Ti4P3 (space group I-43d), crystal structure from r2SCAN by r2SCAN + Boltzmann transport with a constant relaxation time (remark: this method missed its lab check on Hall coefficients for a constant mean free path) → ordinary weak-field Hall coefficient at 295 K (negative if electron-like) -2.15 ×10⁻¹⁰ m³/C
Sn3Sr5 (space group I4/mcm), crystal structure from r2SCAN by r2SCAN + SOC + Boltzmann transport with a constant mean free path (remark: the same calculation in r2SCAN missed its lab check; the structure isn't fully relaxed; its Fermi surface is small, so slight doping could change this greatly; a component's sign depends on the scattering that is assumed) → ordinary weak-field Hall coefficient at 295 K (negative if electron-like) (field along a) -100 ×10⁻¹⁰ m³/C, ordinary weak-field Hall coefficient at 295 K (negative if electron-like) (field along c) -47.3 ×10⁻¹⁰ m³/C, ordinary weak-field Hall coefficient at 295 K (negative if electron-like) (averaged over directions) -82.7 ×10⁻¹⁰ m³/C
Ti3B4 (space group Immm), axes a < b < c by r2SCAN + Boltzmann transport with electron-phonon scattering (remark: this method missed its lab check on Hall coefficients for a constant mean free path; so anisotropic that a polycrystal's value can lie far from the mean; may not be converged) → ordinary weak-field Hall coefficient at 295 K (negative if electron-like) (field along a) 1.54 ×10⁻¹⁰ m³/C, ordinary weak-field Hall coefficient at 295 K (negative if electron-like) (field along b) 0.333 ×10⁻¹⁰ m³/C, ordinary weak-field Hall coefficient at 295 K (negative if electron-like) (field along c) -0.049 ×10⁻¹⁰ m³/C, ordinary weak-field Hall coefficient at 295 K (negative if electron-like) (averaged over directions) 0.609 ×10⁻¹⁰ m³/C, phonon-limited Hall mobility at 295 K (from the means over directions) 4.8 cm²/(V s)
Ga2Rh5As (space group Pbam), crystal structure from r2SCAN, cell edges c, a, b in order of increasing length by r2SCAN + Boltzmann transport with a constant mean free path (remark: this method missed its lab check; the bands' parts of the mean Hall coefficient nearly cancel, so unequal scattering could change even its sign) → ordinary weak-field Hall coefficient at 295 K (negative if electron-like) (field along a) 0.693 ×10⁻¹⁰ m³/C, ordinary weak-field Hall coefficient at 295 K (negative if electron-like) (field along b) 0.420 ×10⁻¹⁰ m³/C, ordinary weak-field Hall coefficient at 295 K (negative if electron-like) (field along c) 0.981 ×10⁻¹⁰ m³/C, ordinary weak-field Hall coefficient at 295 K (negative if electron-like) (averaged over directions) 0.698 ×10⁻¹⁰ m³/C
Bi9I2 (space group P2_1/m), r²SCAN meta-GGA geometry, axes labelled c, a, b from longest to shortest by LAK + Boltzmann transport with a constant mean free path (remark: the same calculation in r2SCAN missed its lab check; without dispersion, so weakly bound layers or chains may lie too far apart; the mean Hall coefficient's sign depends on the scattering that is assumed; so anisotropic that a polycrystal's value can lie far from the mean) → ordinary weak-field Hall coefficient at 295 K (negative if electron-like) (averaged over directions) 9.07 ×10⁻¹⁰ m³/C
SnTiSb (space group Fddd), r2SCAN-optimized geometry with lattice parameters a < b < c by r2SCAN + Boltzmann transport with a constant mean free path (remark: this method missed its lab check; the mean Hall coefficient's sign depends on the scattering that is assumed; the bands' parts of the mean Hall coefficient nearly cancel, so unequal scattering could change even its sign) → ordinary weak-field Hall coefficient at 295 K (negative if electron-like) (field along a) 5.24 ×10⁻¹⁰ m³/C, ordinary weak-field Hall coefficient at 295 K (negative if electron-like) (field along b) -1.68 ×10⁻¹⁰ m³/C, ordinary weak-field Hall coefficient at 295 K (negative if electron-like) (field along c) 2.47 ×10⁻¹⁰ m³/C, ordinary weak-field Hall coefficient at 295 K (negative if electron-like) (averaged over directions) 2.01 ×10⁻¹⁰ m³/C
In2Sr4N (space group I4_1/amd), crystal structure from r2SCAN by PBEsol + Boltzmann transport with a constant mean free path (remark: the same calculation in r2SCAN missed its lab check; so anisotropic that a polycrystal's value can lie far from the mean) → ordinary weak-field Hall coefficient at 295 K (negative if electron-like) (field along a) 21.5 ×10⁻¹⁰ m³/C, ordinary weak-field Hall coefficient at 295 K (negative if electron-like) (field along c) 7.83 ×10⁻¹⁰ m³/C, ordinary weak-field Hall coefficient at 295 K (negative if electron-like) (averaged over directions) 17.0 ×10⁻¹⁰ m³/C
Lu2MgGe2 (space group P4/mbm), r2SCAN structure by LAK + Boltzmann transport with a constant relaxation time (remark: the same calculation in r2SCAN missed its lab check on Hall coefficients for a constant mean free path) → ordinary weak-field Hall coefficient at 295 K (negative if electron-like) (field along a) -1.09 ×10⁻¹⁰ m³/C, ordinary weak-field Hall coefficient at 295 K (negative if electron-like) (field along c) 15.0 ×10⁻¹⁰ m³/C, ordinary weak-field Hall coefficient at 295 K (negative if electron-like) (averaged over directions) 4.29 ×10⁻¹⁰ m³/C
NiWP2 (space group P6_3/mmc), crystal structure from r2SCAN by r2SCAN + SOC + Boltzmann transport with a constant relaxation time (remark: the same calculation in r2SCAN missed its lab check on Hall coefficients for a constant mean free path) → ordinary weak-field Hall coefficient at 295 K (negative if electron-like) (field along a) 3.46 ×10⁻¹⁰ m³/C, ordinary weak-field Hall coefficient at 295 K (negative if electron-like) (field along c) -8.92 ×10⁻¹⁰ m³/C, ordinary weak-field Hall coefficient at 295 K (negative if electron-like) (averaged over directions) -0.666 ×10⁻¹⁰ m³/C
Nb3PbS6 (space group P6_3/mcm), crystal structure from r2SCAN by HSE06 + Boltzmann transport with a constant relaxation time (remark: the same calculation in r2SCAN missed its lab check on Hall coefficients for a constant mean free path; so anisotropic that a polycrystal's value can lie far from the mean; numerically unsure, as it hardly conducts in one direction) → ordinary weak-field Hall coefficient at 295 K (negative if electron-like) (field along a) 5.46 ×10⁻¹⁰ m³/C, ordinary weak-field Hall coefficient at 295 K (negative if electron-like) (field along c) 14.8 ×10⁻¹⁰ m³/C, ordinary weak-field Hall coefficient at 295 K (negative if electron-like) (averaged over directions) 8.56 ×10⁻¹⁰ m³/C
LaAuAl (space group Pnma), r2SCAN structure, axes b < c < a by r2SCAN + SOC + Boltzmann transport with a constant relaxation time (remark: the same calculation in r2SCAN missed its lab check on Hall coefficients for a constant mean free path) → ordinary weak-field Hall coefficient at 295 K (negative if electron-like) (field along a) 5.89 ×10⁻¹⁰ m³/C, ordinary weak-field Hall coefficient at 295 K (negative if electron-like) (field along b) -3.38 ×10⁻¹⁰ m³/C, ordinary weak-field Hall coefficient at 295 K (negative if electron-like) (field along c) 3.78 ×10⁻¹⁰ m³/C, ordinary weak-field Hall coefficient at 295 K (negative if electron-like) (averaged over directions) 2.10 ×10⁻¹⁰ m³/C
filled β-Mn-type Pd2Mo3N, crystal structure from r2SCAN by LAK + Boltzmann transport with a constant mean free path (remark: the same calculation in r2SCAN missed its lab check; the mean Hall coefficient's sign depends on the scattering that is assumed) → ordinary weak-field Hall coefficient at 295 K (negative if electron-like) 5.86 ×10⁻¹⁰ m³/C
PdLi2 (space group P6/mmm), crystal structure from r2SCAN by r2SCAN + SOC + Boltzmann transport with a constant mean free path (remark: the same calculation in r2SCAN missed its lab check; the lattice has imaginary phonons at 295 K in one or more functionals; so anisotropic that a polycrystal's value can lie far from the mean) → ordinary weak-field Hall coefficient at 295 K (negative if electron-like) (field along a) -1.67 ×10⁻¹⁰ m³/C, ordinary weak-field Hall coefficient at 295 K (negative if electron-like) (field along c) -3.33 ×10⁻¹⁰ m³/C, ordinary weak-field Hall coefficient at 295 K (negative if electron-like) (averaged over directions) -2.22 ×10⁻¹⁰ m³/C
hexagonal ReB2, crystal structure from r2SCAN by HSE06 + Boltzmann transport with a constant mean free path (remark: the same calculation in r2SCAN missed its lab check; the mean Hall coefficient's sign depends on the scattering that is assumed; so anisotropic that a polycrystal's value can lie far from the mean) → ordinary weak-field Hall coefficient at 295 K (negative if electron-like) (field along a) 1.67 ×10⁻¹⁰ m³/C, ordinary weak-field Hall coefficient at 295 K (negative if electron-like) (field along c) -2.64 ×10⁻¹⁰ m³/C, ordinary weak-field Hall coefficient at 295 K (negative if electron-like) (averaged over directions) 0.234 ×10⁻¹⁰ m³/C
Y2C3 (space group I-43d), r2SCAN structure by r2SCAN + SOC + Boltzmann transport with a constant relaxation time (remark: the same calculation in r2SCAN missed its lab check on Hall coefficients for a constant mean free path) → ordinary weak-field Hall coefficient at 295 K (negative if electron-like) 19.0 ×10⁻¹⁰ m³/C
MoLu6Sb2 (space group P-62m), crystal structure from r2SCAN by HSE06 + Boltzmann transport with a constant relaxation time (remark: the same calculation in r2SCAN missed its lab check on Hall coefficients for a constant mean free path; without dispersion, so weakly bound layers or chains may lie too far apart; a component's sign depends on the scattering that is assumed; so anisotropic that a polycrystal's value can lie far from the mean) → ordinary weak-field Hall coefficient at 295 K (negative if electron-like) (field along a) -228 ×10⁻¹⁰ m³/C, ordinary weak-field Hall coefficient at 295 K (negative if electron-like) (field along c) -46.1 ×10⁻¹⁰ m³/C, ordinary weak-field Hall coefficient at 295 K (negative if electron-like) (averaged over directions) -167 ×10⁻¹⁰ m³/C